Calculated properties

formula	space group	functional	volume [Å³ per atom]
tetragonal AgBSe2	No. 122	DFT (r2SCAN)	19.1